| Formula | Symmetry | System | Theory | Remark | Result |
|---|---|---|---|---|---|
| Cs₂Li₄Br₅Cl | I-42m | at 1 GPa | hybrid DFT (HSE06) | - | cell volume per atom 28.1 Å3/atom |
| Mo4Se5Te3 | P3m1 | - | rVV10 | - | elastic stiffness constant C13 14.38 GPa; elastic stiffness constant C33 53.65 GPa; elastic stiffness constant C44 14.48 GPa; Poisson's ratio (Voigt–Reuss–Hill average) 0.238 |
| In₃PSb₂ | P3m1 | - | DFT (r2SCAN) | - | E_f -0.23 eV/atom |
| ordered Cs₀.₅K₁.₅ZnSe₂ | Cm | - | DFT (LDA) | - | conduction-band effective mass 0.23 m₀ |
| AsSe₅F | P1 | - | DFT (LDA) | - | hole effective mass (harmonic mean over directions) 0.669 m₀ |
| ordered Cd₀.₂₅Hg₀.₅Zn₀.₂₅Te | P-4m2 | (110) in-plane biaxial strain of +2%, no out-of-plane cell relaxation | DFT-PBEsol | without LO-TO splitting | highest-frequency Γ mode without LO–TO splitting 164 cm-1 |
| PdP₂O₆ | Pmna | uniaxial [100] strain of +3%, laterally clamped | DFT (r2SCAN) | - | E_strained − E_unstrained 5.969 meV/atom; σ_uniaxial (tensile > 0) 4.686 GPa |
| BeZnCd2Se4 | P-42m | - | DFT (r2SCAN) | - | E_f -0.78 eV/atom |
| PtAgCu | P3m1 | - | DFT-PBEsol | - | electron-phonon resistivity at 300 K 3.5 μΩ-cm |
| CdBe2S2Se | Imm2 | -1.6% uniaxial strain along [100] | DFT (r2SCAN) | - | a-axis lattice constant 3.591 angstrom; length of lattice vector b 11.31 angstrom; c-axis length 5.358 angstrom; crystallographic density D_x 4.174 g/cm³; average nearest-neighbor distance 2.202 angstrom; minimum distance from Se to its nearest neighbors 2.239 angstrom |
| TiV₂MoN₄ | P3m1 | - | PET-OMat-S (machine-learned potential) | - | incompressibility 315 GPa |
| TiTaN2 | P-3m1 | on the lattice of HfTaN2 | LDA+SOC | - | electronic DOS in a window of about ±0.2 eV centered on the Fermi energy 0.609 states/eV per atom; mean Fermi speed 3.236 10⁵ m/s |
| Ga₂AlN₃ | I-4m2 | - | DFT-PBEsol | - | cell volume per atom 11.1 Å3/atom |
| Nb2AuC | R-3m | - | hybrid DFT (HSE06) | - | calculated band gap E_g 0.00 eV |
| GaB₂As₂Sb | Imm2 | - | DFT (r2SCAN) | - | cell volume per atom 17.9 Å3/atom |
| W₂CrSe₄Te₂ | P3m1 | ε_[0001] = -1.2%, uniaxial | LDA+U | not the ground state; doubtful | cell volume per atom 21.1 Å3/atom |